Simulation summary

CuCrF₅ (C2/c); r²SCAN+U shifted to the HSE06 gap; static refractive index n(0) 1.56; electronic part of the relative permittivity (ε_el) 2.43; refractive index at a wavelength of 589 nm 1.58; birefringence Δn at long wavelengths 0.062; birefringence Δn at 589 nm 0.069; ν_d 42
KNa2P3O6N3H3·2H2O (P-1); r²SCAN shifted to the HSE06 gap; static refractive index n(0) 1.57; electronic part of the relative permittivity (ε_el) 2.47; refractive index at a wavelength of 589 nm 1.58; birefringence Δn at long wavelengths 0.025; birefringence Δn at 589 nm 0.025; ν_d 73
SrPu2H8 (C2/m); r²SCAN shifted to the HSE06 gap; static refractive index n(0) 2.38; electronic part of the relative permittivity (ε_el) 5.65; refractive index at a wavelength of 589 nm 2.55; birefringence Δn at long wavelengths 0.119; birefringence Δn at 589 nm 0.190; photon energy at which the direct absorption coefficient reaches 1 μm⁻¹ 2.78 eV
Li₂Ca₃NpO₆ (C2/m); r²SCAN shifted to the HSE06 gap; static refractive index n(0) 1.85; electronic part of the relative permittivity (ε_el) 3.42; refractive index at a wavelength of 589 nm 1.88; birefringence Δn at long wavelengths 0.044; birefringence Δn at 589 nm 0.050; ν_d 40
RbNaPdF₆ (P312); r²SCAN shifted to the HSE06 gap; static refractive index n(0) 1.51; electronic part of the relative permittivity (ε_el) 2.28; refractive index at a wavelength of 589 nm 1.53; birefringence Δn at long wavelengths 0.010; birefringence Δn at 589 nm 0.011; ν_d 34
ZrO2 (P42/nmc); r²SCAN shifted to the HSE06 gap; static refractive index n(0) 2.16; electronic part of the relative permittivity (ε_el) 4.66; refractive index at a wavelength of 589 nm 2.20; birefringence Δn at long wavelengths 0.102; birefringence Δn at 589 nm 0.111; ν_d 40 [observed: electronic permittivity 4.9 (tetragonal, orientation average); ZrO2 (phase not stated): size of the birefringence 0.07; ZrO2 (tetragonal, P42/nmc): refractive index 2.05 (film, visible region, approximate)]
CsPdGaF₆ (P312); r²SCAN shifted to the HSE06 gap; static refractive index n(0) 1.47; electronic part of the relative permittivity (ε_el) 2.15; refractive index at a wavelength of 589 nm 1.48; birefringence Δn at long wavelengths 0.031; birefringence Δn at 589 nm 0.035; ν_d 55
BiS₂ (bismuth disulfide) (P2₁); r²SCAN shifted to the HSE06 gap+SOC; static refractive index n(0) 3.67; electronic part of the relative permittivity (ε_el) 13.4; refractive index at a wavelength of 589 nm 4.40; birefringence Δn at long wavelengths 0.237; birefringence Δn at 589 nm 0.486; photon energy at which the direct absorption coefficient reaches 1 μm⁻¹ 1.17 eV
FrBrCl₃ (P1); r²SCAN+rVV10 shifted to the HSE06 gap; static refractive index n(0) 1.93; electronic part of the relative permittivity (ε_el) 3.74; refractive index at a wavelength of 589 nm 2.04; birefringence Δn at long wavelengths 0.658; birefringence Δn at 589 nm 0.811; ν_d 11
FeSeBr₇ (Pc); r²SCAN+U+rVV10 shifted to the HSE06 gap; static refractive index n(0) 2.21; electronic part of the relative permittivity (ε_el) 4.90; refractive index at a wavelength of 589 nm 2.46; birefringence Δn at long wavelengths 0.100; birefringence Δn at 589 nm 0.121; ν_d 5.0
C₁₇H₁₇NO₅ (P1̄); r²SCAN+rVV10 shifted to the HSE06 gap; static refractive index n(0) 1.73; electronic part of the relative permittivity (ε_el) 3.00; refractive index at a wavelength of 589 nm 1.78; birefringence Δn at long wavelengths 0.245; birefringence Δn at 589 nm 0.284; ν_d 21
PbHg₄F₁₀ (I4/m); r²SCAN shifted to the HSE06 gap; static refractive index n(0) 1.84; electronic part of the relative permittivity (ε_el) 3.37; refractive index at a wavelength of 589 nm 1.90; birefringence Δn at long wavelengths 0.009; birefringence Δn at 589 nm 0.015; ν_d 16
RbCuIn₂Br₈ (R3̄); r²SCAN+rVV10 shifted to the HSE06 gap; static refractive index n(0) 1.94; electronic part of the relative permittivity (ε_el) 3.76; refractive index at a wavelength of 589 nm 2.02; birefringence Δn at long wavelengths 0.051; birefringence Δn at 589 nm 0.071; photon energy at which the direct absorption coefficient reaches 1 μm⁻¹ 3.09 eV
KC3O4N3 (C2/m); r²SCAN shifted to the HSE06 gap; static refractive index n(0) 2.13; electronic part of the relative permittivity (ε_el) 4.52; refractive index at a wavelength of 589 nm 2.70; birefringence Δn at long wavelengths 1.110; birefringence Δn at 589 nm 2.209; photon energy at which the direct absorption coefficient reaches 1 μm⁻¹ 1.91 eV
K₃ReS₄ (Cmc2₁); r²SCAN+rVV10 shifted to the HSE06 gap; static refractive index n(0) 2.27; electronic part of the relative permittivity (ε_el) 5.15; refractive index at a wavelength of 589 nm 1.47; birefringence Δn at long wavelengths 0.034; birefringence Δn at 589 nm 0.115; photon energy at which the direct absorption coefficient reaches 1 μm⁻¹ 1.86 eV
BaMnSn₂Se₄ (Cmcm); r²SCAN+rVV10 shifted to the HSE06 gap; static refractive index n(0) 3.34; electronic part of the relative permittivity (ε_el) 11.2; refractive index at a wavelength of 589 nm 3.94; birefringence Δn at long wavelengths 0.142; birefringence Δn at 589 nm 0.471; photon energy at which the direct absorption coefficient reaches 1 μm⁻¹ 1.17 eV
Cs2CeP2S7 (C2); r²SCAN+rVV10 shifted to the HSE06 gap; static refractive index n(0) 1.94; electronic part of the relative permittivity (ε_el) 3.78; refractive index at a wavelength of 589 nm 1.99; birefringence Δn at long wavelengths 0.089; birefringence Δn at 589 nm 0.098; ν_d 32
SrMn(PO₄)₂ (P1̄); r²SCAN+U shifted to the HSE06 gap; static refractive index n(0) 1.91; electronic part of the relative permittivity (ε_el) 3.66; refractive index at a wavelength of 589 nm 2.05; birefringence Δn at long wavelengths 0.195; birefringence Δn at 589 nm 0.263; photon energy at which the direct absorption coefficient reaches 1 μm⁻¹ 2.38 eV
SnO₂ (tin dioxide) (Pnma); r²SCAN shifted to the HSE06 gap; static refractive index n(0) 1.87; electronic part of the relative permittivity (ε_el) 3.50; refractive index at a wavelength of 589 nm 1.91; birefringence Δn at long wavelengths 0.083; birefringence Δn at 589 nm 0.079; ν_d 31 [observed: SnO2 (cassiterite, P42/mnm): size of the birefringence 0.1 (single crystal, at 589 nm, natural mineral); SnO2 (rutile, P42/mnm): refractive index 2 (approximate), electronic permittivity 3.92 (low temperature)]
CsZn₂NpCl₈ (R3̄); r²SCAN+rVV10 shifted to the HSE06 gap; static refractive index n(0) 1.72; electronic part of the relative permittivity (ε_el) 2.97; refractive index at a wavelength of 589 nm 1.75; birefringence Δn at long wavelengths 0.027; birefringence Δn at 589 nm 0.031; ν_d 45
AgBiSnTe₃ (P2₁/m); r²SCAN+rVV10 shifted to the HSE06 gap; static refractive index n(0) 4.90; electronic part of the relative permittivity (ε_el) 24.0; refractive index at a wavelength of 589 nm 4.49; birefringence Δn at long wavelengths 1.019; birefringence Δn at 589 nm 1.215; photon energy at which the direct absorption coefficient reaches 1 μm⁻¹ 1.15 eV
Rb₃Tl₂Br₅ (C2/m); r²SCAN+rVV10 shifted to the HSE06 gap; static refractive index n(0) 1.83; electronic part of the relative permittivity (ε_el) 3.33; refractive index at a wavelength of 589 nm 1.88; birefringence Δn at long wavelengths 0.017; birefringence Δn at 589 nm 0.023; ν_d 21
CsYBe2Cl8 (R-3); r²SCAN+rVV10 shifted to the HSE06 gap; static refractive index n(0) 1.73; electronic part of the relative permittivity (ε_el) 2.98; refractive index at a wavelength of 589 nm 1.75; birefringence Δn at long wavelengths 0.004; birefringence Δn at 589 nm 0.005; ν_d 45
Mg₂Mn₃O₈ (C2/m); r²SCAN+U shifted to the HSE06 gap; static refractive index n(0) 2.25; electronic part of the relative permittivity (ε_el) 5.07; refractive index at a wavelength of 589 nm 2.35; birefringence Δn at long wavelengths 0.156; birefringence Δn at 589 nm 0.177; ν_d 16